DFT results

Ta-Mo-Co compound TaMoCo4 [#12], neutral Ta antisite on the Co site (Ta_Co) (site 3 of 3), periodic cell with 36 atoms by r²SCAN (remark: doubtful: the result may have an error that comes from the set-up or the analysis) => mean outward shift of the defect site's first shell of neighbours 0.081 Å
InGa7Te2Se6 [#1], neutral Ga vacancy defect (v_Ga) (site 1 of 7), periodic cell with 32 atoms by rVV10 => mean outward shift of the defect site's first shell of neighbours 0.094 Å, largest shift of a host atom 0.905 Å
PbN2S2 [P212121], neutral Pb vacancy, 40-atom cell by r2SCAN+rVV10 => mean outward shift of the defect site's first shell of neighbours 0.280 Å, largest shift of a host atom 0.608 Å
Mo-Ir-Co compound MoIr2Co [#63], neutral Co vacancy defect (v_Co), periodic cell with 32 atoms by r²SCAN => mean outward shift of the defect site's first shell of neighbours -0.012 Å, largest shift of a host atom 0.076 Å